compound, system, functional, remark, result
amorphous InGaZnO_x (In/Ga/Zn molar ratio 1/1/2), "Zn atom (neighbours O at 1.91, 1.92 and 2.00 Å; H at 1.69 Å; nearest metal In at 3.02 Å; 1.69 Å from the defect) at an O vacancy holding two H (charge 0; as two H on metals; the missing O was bonded to 3 In and 1 Zn; nearest metals In at 2.1 Å, Zn at 2.3 Å, In at 2.5 Å, In at 2.6 Å and Zn at 3.4 Å)", r2SCAN, such values missed their lab check; a learned potential made the glass; includes a lasting rearrangement of the glass, ⁶⁷Zn quadrupole coupling constant (C_Q) 33.4 MHz; electric field gradient asymmetry parameter 0.67
amorphous In-Ga-Zn oxide (In:Ga:Zn = 1:2:1), "Zn atom (bonded to 4 O at 1.88 to 2.09 Å), defect-free, quenched sample 1", LAK on r2SCAN geometries, such values missed their lab check; a learned potential made the glass, ⁶⁷Zn quadrupole coupling constant (C_Q) 51.7 MHz
amorphous InGaZnO4, "Zn atom (bonded to 4 O; 3.39 Å from the defect) at an O vacancy holding one H (charge -1; as H on metal; the missing O was bonded to 3 In and 1 Zn; nearest metals Zn at 1.5 Å, Zn at 1.7 Å, Zn at 1.8 Å, Zn at 2.4 Å and Zn at 3.2 Å)", r2SCAN, "such values missed their lab check; a learned potential made the glass; metals trap two of the electrons, and in HSE06 such forms are almost never as stable as charge +1; includes a lasting rearrangement of the glass", ⁶⁷Zn quadrupole coupling constant (C_Q) -19.2 MHz; electric field gradient asymmetry parameter 0.88
amorphous In-Zn-O with In:Zn = 1:3, "Zn atom (bonded to 4 O; 3.74 Å from the defect) at interstitial H (charge -1; as H on metal; nearest metals Zn at 1.6 Å, Zn at 1.8 Å, In at 2.2 Å, Zn at 2.6 Å and Zn at 3.4 Å)", r2SCAN, such values missed their lab check; a learned potential made the glass; usually not the lowest form at this charge; includes a lasting rearrangement of the glass, ⁶⁷Zn quadrupole coupling constant (C_Q) 20.1 MHz; electric field gradient asymmetry parameter 0.73
amorphous In-Ga-Zn oxide (In:Ga:Zn = 1:3:6), "Zn atom (bonded to 4 O; 3.43 Å from the defect) at an O vacancy holding two H (charge +2; as one H on metal and a hydroxyl; the missing O was bonded to 1 Ga and 3 Zn; nearest metals Ga at 1.7 Å, Zn at 2.0 Å, Zn at 2.1 Å, Zn at 2.4 Å and Ga at 3.3 Å)", LAK on r2SCAN geometries, such values missed their lab check; a learned potential made the glass; includes a lasting rearrangement of the glass, ⁶⁷Zn quadrupole coupling constant (C_Q) 18.8 MHz
amorphous InGaZnO_x (In/Ga/Zn molar ratio 5/1/6), "Zn atom (bonded to 4 O at 1.93 to 2.10 Å), quenched structure 4, no defects", LAK on r2SCAN geometries, such values missed their lab check; a learned potential made the glass, ⁶⁷Zn quadrupole coupling constant (C_Q) 19.2 MHz
amorphous Ga-Zn-O with Ga:Zn = 2:1, "Zn atom (bonded to 4 O; 3.36 Å from the defect) at an O vacancy holding one H (charge +1; as H on metal; the missing O was bonded to 3 Ga; nearest metals Ga at 1.8 Å, Ga at 2.0 Å, Ga at 2.3 Å, Ga at 3.3 Å and Zn at 3.4 Å)", HSE06 on r2SCAN geometries, such values missed their lab check; a learned potential made the glass, ⁶⁷Zn quadrupole coupling constant (C_Q) -14.6 MHz
amorphous In-Ga-Zn oxide (In:Ga:Zn = 2:1:1), "Zn atom (bonded to 4 O; 3.82 Å from the defect) at interstitial H (charge -1; as H on metal; nearest metals Zn at 1.6 Å, In at 2.1 Å, Ga at 2.7 Å, Zn at 2.8 Å and In at 3.2 Å)", HSE06 on r2SCAN geometries, such values missed their lab check; a learned potential made the glass; usually not the lowest form at this charge, ⁶⁷Zn quadrupole coupling constant (C_Q) 36.3 MHz
amorphous InGaZnO_x (In/Ga/Zn molar ratio 2/2/1), "Zn atom (bonded to 3 O; to 4 O without the defect; 3.20 Å from the defect) at interstitial H (charge -1; as a hydroxyl; nearest metals Ga at 2.7 Å, Zn at 2.7 Å, In at 2.9 Å, In at 2.9 Å and In at 3.1 Å)", LAK on r2SCAN geometries, "such values missed their lab check; a learned potential made the glass; metals trap two of the electrons, and in HSE06 such forms are almost never as stable as charge +1", ⁶⁷Zn quadrupole coupling constant (C_Q) 19.4 MHz
amorphous Ga-Zn-O with Ga:Zn = 1:5, "Zn atom (bonded to 4 O; 3.73 Å from the defect) at an O vacancy holding one H (charge +1; as H on metal; the missing O was bonded to 2 Ga and 1 Zn; nearest metals Ga at 1.7 Å, Zn at 1.8 Å, Ga at 3.0 Å, Zn at 3.5 Å and Zn at 3.5 Å)", LAK on r2SCAN geometries, such values missed their lab check; a learned potential made the glass; includes a lasting rearrangement of the glass, ⁶⁷Zn quadrupole coupling constant (C_Q) -17.6 MHz
amorphous In-Ga-Zn oxide (In:Ga:Zn = 3:1:1), "Zn atom (bonded to 5 O at 1.92 to 2.21 Å), defect-free, quenched sample 4", r2SCAN with semicore states, such values missed their lab check; a learned potential made the glass, ⁶⁷Zn quadrupole coupling constant (C_Q) -25.8 MHz
amorphous InGaZnO_x (In/Ga/Zn molar ratio 5/1/3), "Zn atom (bonded to 4 O; 2.31 Å from the defect) at an O vacancy holding two H (charge +2; as one H on metal and a hydroxyl; the missing O was bonded to 2 In and 1 Zn; nearest metals In at 2.0 Å, In at 2.1 Å, Zn at 2.3 Å, In at 3.2 Å and Zn at 3.3 Å)", r2SCAN, such values missed their lab check; a learned potential made the glass, ⁶⁷Zn quadrupole coupling constant (C_Q) 20.5 MHz; electric field gradient asymmetry parameter 0.30
amorphous InGaZnO_x (In/Ga/Zn molar ratio 3/2/1), "Zn atom (bonded to 4 O and 1 H; to 5 O without the defect; 2.03 Å from the defect) at an O vacancy holding two H (charge 0; as two H on metals; the missing O was bonded to 2 In and 1 Zn; nearest metals In at 2.0 Å, Zn at 2.3 Å, In at 2.4 Å, Ga at 2.8 Å and Ga at 3.4 Å)", HSE06 on r2SCAN geometries, such values missed their lab check; a learned potential made the glass, ⁶⁷Zn quadrupole coupling constant (C_Q) 24.2 MHz
amorphous Ga-Zn oxide (Ga:Zn = 1:2), "Zn atom (bonded to 4 O at 1.88 to 2.01 Å), defect-free, quenched sample 1", r2SCAN, such values missed their lab check; a learned potential made the glass, ⁶⁷Zn quadrupole coupling constant (C_Q) -21.4 MHz; electric field gradient asymmetry parameter 0.20
amorphous Ga-Zn-O with Ga:Zn = 1:1, "Zn atom (bonded to 4 O; 2.84 Å from the defect) at an O vacancy (charge +2; the missing O was bonded to 2 Ga and 2 Zn; nearest metals Ga at 1.8 Å, Ga at 2.4 Å, Zn at 2.5 Å, Zn at 2.8 Å and Zn at 2.8 Å)", HSE06 on r2SCAN geometries, such values missed their lab check; a learned potential made the glass; includes a lasting rearrangement of the glass, ⁶⁷Zn quadrupole coupling constant (C_Q) -26.7 MHz
amorphous InGaZnO_x (In/Ga/Zn molar ratio 3/1/2), "Zn atom (bonded to 5 O at 1.94 to 2.39 Å), quenched structure 1, no defects", LAK on r2SCAN geometries, such values missed their lab check; a learned potential made the glass, ⁶⁷Zn quadrupole coupling constant (C_Q) -14.8 MHz